Computed values

With r2SCAN molecular dynamics, we obtain for the recoil ejection of O from the surface of bare wurtzite ZnO(10-10) (8.016 eV O recoil perpendicular to and away from the surface, site 0.99 Å below the outermost atom, 4 O–Zn surface bonds, cell area 1.34 nm², 0 K, one run) an outward normal displacement of O at t = 57.2 fs of 3.54 Å and an outward normal displacement of O at t = 74.89 fs of 4.04 Å.
With r2SCAN molecular dynamics, we obtain for the recoil ejection of O from the surface of amorphous HfO2 (bare surface) (11.48 eV O recoil perpendicular to and away from the surface, site 2.20 Å below the outermost atom, 4 O–Hf surface bonds, cell area 1.19 nm², 0 K, one run) (remark: a learned potential made the glass) an outward normal displacement of O at t = 48.05 fs of 3.55 Å, an outward normal displacement of O at t = 61.43 fs of 4.07 Å and an outward normal displacement of O at t = 73.87 fs of 4.51 Å.